Calculated properties

| Crystal | Theory | Remark | Result |
|---|---|---|---|
| the reaction CH3CH2CH2CH* → CH3CH2CH2C* + H* on Mo(110) | harmonic transition-state theory on RPBE//rev-vdW-DF2 | - | base-10 logarithm of the forward reaction rate constant in s⁻¹ at 200 °C 12.4; base-10 logarithm of the forward reaction rate constant in s⁻¹ at 300 °C 12.7; base-10 logarithm of the forward reaction rate constant in s⁻¹ at 400 °C 12.9; log₁₀(k_−1/s⁻¹), reverse step, per site with θ = 1 for each reacting adsorbate, T = 300 °C 5.4 |
| reaction SiC* → C* + Si* on Si-terminated PtSi(011) (axes b < a < c) | harmonic transition-state theory on RPBE//rev-vdW-DF2 | - | base-10 logarithm of the forward reaction rate constant in s⁻¹ at 200 °C 1.8; base-10 logarithm of the forward reaction rate constant in s⁻¹ at 300 °C 3.9; base-10 logarithm of the forward reaction rate constant in s⁻¹ at 400 °C 5.3; log₁₀(k_−1/s⁻¹), reverse step, per site with θ = 1 for each reacting adsorbate, T = 300 °C 8.9 |
| reaction SiH2I2* → SiHI2* + H* on Si-terminated ZrSi2(021) (axes c < a < b) | harmonic transition-state theory on optB88-vdW//rev-vdW-DF2 | the same calculation in rev-vdW-DF2 missed its lab check on barriers; no saddle, as the path falls straight to the products; further bonds break past the saddle | base-10 logarithm of the forward reaction rate constant in s⁻¹ at 200 °C 11.2; base-10 logarithm of the forward reaction rate constant in s⁻¹ at 300 °C 11.4; base-10 logarithm of the forward reaction rate constant in s⁻¹ at 400 °C 11.5; log₁₀(k_−1/s⁻¹), reverse step, per site with θ = 1 for each reacting adsorbate, T = 300 °C 1.4; base-10 logarithm of the reactive sticking coefficient at 300 °C -0.1 |
| Langmuir–Hinshelwood reaction between Mo(NH)F$_2$* and H* giving Mo(NH)F* and HF* on Mo/N-terminated beta-Mo$_2$N(001) | harmonic transition-state theory on r2SCAN+rVV10//rev-vdW-DF2 | the same calculation in rev-vdW-DF2 missed its lab check on barriers | log10(k$_f$/s⁻¹) at 200 °C, per site at unit coverages -3.7; log10(k$_f$/s⁻¹) at 300 °C, per site at unit coverages -0.7; log10(k$_f$/s⁻¹) at 400 °C, per site at unit coverages 1.4; log₁₀(k_−1/s⁻¹), reverse step, per site with θ = 1 for each reacting adsorbate, T = 300 °C 11.9 |
| scission of CH$_3$I* into CH$_3$* and I* on the (011) face of IrSi terminated by Si (axes b < a < c) | harmonic transition-state theory on r2SCAN+rVV10//rev-vdW-DF2 | the same calculation in rev-vdW-DF2 missed its lab check on barriers | base-10 logarithm of the forward reaction rate constant in s⁻¹ at 200 °C 7.6; base-10 logarithm of the forward reaction rate constant in s⁻¹ at 300 °C 8.4; base-10 logarithm of the forward reaction rate constant in s⁻¹ at 400 °C 9.0; log₁₀(k_−1/s⁻¹), reverse step, per site with θ = 1 for each reacting adsorbate, T = 300 °C -8.3; base-10 logarithm of the reactive sticking coefficient at 300 °C -0.9 |
| reaction CH$_3$N(a) → CH$_2$N(a) + H(a) on RhSi(011) in the MnP structure with Si termination (axes b < a < c) | harmonic transition-state theory on rev-vdW-DF2 | this method missed its lab check on barriers | base-10 logarithm of the forward reaction rate constant in s⁻¹ at 200 °C 9.4; base-10 logarithm of the forward reaction rate constant in s⁻¹ at 300 °C 9.9; base-10 logarithm of the forward reaction rate constant in s⁻¹ at 400 °C 10.3; log₁₀(k_−1/s⁻¹), reverse step, per site with θ = 1 for each reacting adsorbate, T = 300 °C 7.3 |
| H loss from cyclo[CH(O)CHCHCHCHCH]* to the surface, giving cyclo[CCHCH(O)CHCHCH]* + H*, on Ir(211) | harmonic transition-state theory on RPBE//rev-vdW-DF2 | - | base-10 logarithm of the forward reaction rate constant in s⁻¹ at 200 °C 4.7; base-10 logarithm of the forward reaction rate constant in s⁻¹ at 300 °C 6.1; base-10 logarithm of the forward reaction rate constant in s⁻¹ at 400 °C 7.2; log₁₀(k_−1/s⁻¹), reverse step, per site with θ = 1 for each reacting adsorbate, T = 300 °C 8.2 |
| SiCl$_2$F$_2$(ads) → SiClF$_2$(ads) + Cl(ads) on NiSi(111) with mixed Ni/Si termination | harmonic transition-state theory on r2SCAN+rVV10//rev-vdW-DF2 | the same calculation in rev-vdW-DF2 missed its lab check on barriers | base-10 logarithm of the forward reaction rate constant in s⁻¹ at 200 °C 5.3; base-10 logarithm of the forward reaction rate constant in s⁻¹ at 300 °C 6.5; base-10 logarithm of the forward reaction rate constant in s⁻¹ at 400 °C 7.3; log₁₀(k_−1/s⁻¹), reverse step, per site with θ = 1 for each reacting adsorbate, T = 300 °C -6.6; base-10 logarithm of the reactive sticking coefficient at 300 °C -6.7 |